DFT results

[r2SCAN-D4/SMD//B3LYP-D4 with no outer waters] aqueous conversion of [BaF(H2O)7]⁺ (distorted dodecahedral, singlet) to [BaF(H2O)6]⁺ (capped trigonal prismatic, singlet), balancing H2O in the liquid state (remark: not checked against measurements): ΔG⦵ at 25 °C = 17.5 kJ/mol
[r2SCAN+rVV10] wurtzite AlN with Mg on 4.17% of the cation sites and O on 4.17% of the anion sites, fully relaxed, single Al₄₆Mg₂N₄₆O₂ SQS, single domain: clamped-ion piezoelectric constant e33 = -0.41 C m⁻², e33, ionic part = 1.97 C m⁻², elastic stiffness coefficient C33, clamped-ion contribution = 459 GPa
[rev-vdW-DF2] layer of adsorbed OH on Si-terminated C49 TiSi₂(021) (lattice parameters a < c < b), supercell area of 1.36 nm² (remark: not checked against measurements; the surface itself rearranges): adsorbate formation energy averaged over the layer, 9.6 nm⁻², with chemical potentials set by H₂O(g) and H₂(g) = -1.14 eV, adsorbate formation energy averaged over the layer, 11.1 nm⁻², with chemical potentials set by H₂O(g) and H₂(g) = -1.13 eV, adsorbate formation energy averaged over the layer, 17.7 nm⁻², with chemical potentials set by H₂O(g) and H₂(g) = -1.07 eV
[r2SCAN with half a core hole] a-In-Zn-O (cation ratio In:Zn = 1:1), O atom (neighbours Zn at 1.93 Å (which has 4 O), In at 2.08 Å (5 O), Zn at 2.12 Å (4 O), In at 2.24 Å (6 O); 2.93 Å from the defect) at an O vacancy (charge +2; the missing O was bonded to 1 In and 3 Zn; nearest metals Zn at 2.3 Å, Zn at 2.3 Å, Zn at 2.5 Å, In at 2.5 Å and Zn at 3.0 Å) (remark: such values missed their lab check; a learned potential made the glass): chemical shift of the O K absorption edge onset vs. the same atom with the defect absent = 0.06 eV, O K-edge XANES centroid shift (same atom, with defect minus without) = 0.11 eV
[r2SCAN with HSE06 band edges] sinoite (Si₂ON₂), point defect Agᵢ (remark: a lower state may be missing; less sure for a partly filled d or f shell; the carriers may be the host's own; the host's gap may be too narrow): (1+/1−) charge transition level above the VBM = 4.96 eV, (1+/1−) charge transition level below the CBM = 1.65 eV
[rev-vdW-DF2//r2SCAN+rVV10] hydroxylated monoclinic ZrO2(-111), with 4.5 bridging OH per nm², reaction HfCp(OMe)3 → Hf(C5H5)(OMe)2* + OMe* (with one of the surface's OH pulled off it and onto the Hf; HfCp(OMe)3 = (cyclopentadienyl)trimethoxohafnium), 1.33 nm² cell (remark: r2SCAN+rVV10 missed its lab check on barriers; includes a rearrangement of the surface): activation barrier relative to the adsorbed state = 1.15 eV
[ωB97M-V//ωB97X-D3(BJ)] gaseous Al(EtCp)Me2, name: (ethylcyclopentadienyl)dimethylaluminium (remark: not checked against measurements): vertical ionization potential = 7.93 eV, IP_ad = 7.59 eV
[r²SCAN] non-polar orthorhombic (Pbcn) Hf0.75Zr0.25O2 with uncompensated vacancies on 1.56% of the O sites, stress-free, Hf₂₄Zr₈O₆₃ SQS supercell, one configuration (remark: not checked against measurements): shortest edge length of the pseudo-cubic unit cell = 4.940 Å, intermediate pseudocubic lattice constant = 5.211 Å, max(apc, bpc, cpc) = 5.709 Å
[transition-state theory on r2SCAN+rVV10] Si(100) (2×1) reconstructed surface with every dimer atom capped by one H, reaction Si-H* + Ru(tmm)(CO)3 → Si-Ru(CO)3(tmm·H)* (Ru(tmm)(CO)3 = tricarbonyl(trimethylenemethane)ruthenium) at a full inhibitor layer of butylphosphonic acid (bound by BuPO3H2 + H* → PC4H10O3* + H2; 5.1 per nm²), less one molecule per cell,, in-plane cell area 1.18 nm², pressure of the gas 10 Pa (remark: not checked against measurements; a surface atom is drawn up, over an unknown barrier; from a constrained structure, not a true saddle; other bonds change too; the final products' energy is unknown; with estimated vibrations): log₁₀ of the net reaction rate per surface site (s⁻¹) at 150 °C, side reactions ignored = -65.7, log₁₀ of the net reaction rate per surface site (s⁻¹) at 250 °C, side reactions ignored = -53.0, log₁₀ of the net reaction rate per surface site (s⁻¹) at 350 °C, side reactions ignored = -44.3
[HSE06 ΔSCF] Al₂O₃ on the In-terminated InP(001) surface, O atom (bonded to 3 Al at 1.75 to 1.92 Å; 2.4 Å into the amorphous Al2O3 from the interface) in a stack (remark: atoms' shifts narrowly missed their lab check; one small model of the interface): O 1s CLS vs. mean BE inside a-Al₂O₃ = -0.20 eV
[ωB97M-V//ωB97X-D3(BJ)] dissociation of gaseous Fe(CO)₄(OH₂) into Fe(CO)₃(OH₂) and CO (remark: not checked against measurements; the double hybrid and the other functionals disagree): bond dissociation energy at 0 K = 0.85 eV
[r2SCAN+rVV10] gadolinium- and scandium-doped Pca2_1 Hf₀.₅Zr₀.₅O₂ with the two dopants on 6.25% and 6.25% of the cation sites respectively and 3.12% of the O sites vacant for charge compensation, zero stress, single Hf₁₄Zr₁₄Gd₂Sc₂O₆₂ SQS cell, homogeneous polarization switching with polar and spacer layers interchanged (remark: not checked against measurements; the polar phase is strongly distorted): transition-state energy for polarization switching, relative to the initial polar state = 38.1 meV per formula unit, ΔE(reversed − initial), same dopant site occupancy = 35.6 meV per formula unit, half the switched polarization along c = 33.8 μC/cm²
[scalar-relativistic LDA] an isolated pair of neutral B and Mg atoms, lowest electronic state found, relative to the separate atoms (remark: not checked against measurements): potential energy of interaction with the atoms 1.3 Å apart = 7.733 eV, potential energy of interaction with the atoms 1.4 Å apart = 5.045 eV, potential energy of interaction with the atoms 1.5 Å apart = 3.068 eV, potential energy of interaction with the atoms 1.6 Å apart = 1.672 eV, potential energy of interaction with the atoms 1.8 Å apart = 0.139 eV, potential energy of interaction with the atoms 2 Å apart = -0.644 eV
[optB88-vdW//r2SCAN+rVV10] pristine TiN(100), reaction MoOF4 → MoOF3* + F* at a full inhibitor layer of bis(dimethylamino)dimethylsilane (bound by SiMe2(NMe2)2 → SiC4H12N* + C2H6N*; 1.1 per nm²), surface cell area 1.78 nm² (remark: not checked against measurements; its electronic state is in doubt): ETS − E(separated reactants) = -3.31 eV, activation barrier relative to the adsorbed state = 1.19 eV, increase in TS energy caused by the inhibitor, relative to the uninhibited surface, each at its best site = 0.23 eV, reaction energy from the separated reactants to the adsorbed products = -4.24 eV
[transition-state theory on r2SCAN+rVV10] Cu₂O(100) with 5.6 bridging OH/nm² (model of native copper oxide), reaction AlMe3 → AlMe2* + Me* (AlMe3 = trimethylaluminium), in-plane cell area 1.43 nm², pressure of the gas 10 Pa (remark: this method missed its lab check on sticking probabilities; the saddle covers only part of the step; with estimated vibrations): base-10 logarithm of the Arrhenius A factor for reaction from the adsorbed precursor state in s⁻¹ at 250 °C = 12.8, log10[k(250 °C)/s⁻¹] for the adsorbed precursor state reacting = 3.0
[PBEsol ΔSCF on r2SCAN+rVV10 geometries] clean Ru(0001) surface, surface Ru atom (bonded to H and 9 Ru; level with the adsorbate-free surface's top heavy atom; one of 4 alike) beside reacted SiH2I2 (split into Si (on Ru), 2 × H (on Ru) and 2 × I (on Ru)), coverage 0.99 × 10¹⁴ cm⁻² (remark: its lab check passed, but had no case like this; other products may be lower): ruthenium 3d5/2 electron binding energy below the Fermi level after calibration against a single experimental peak = 279.67 eV, Ru 3d5/2 core-level shift with respect to the substrate line = -0.32 eV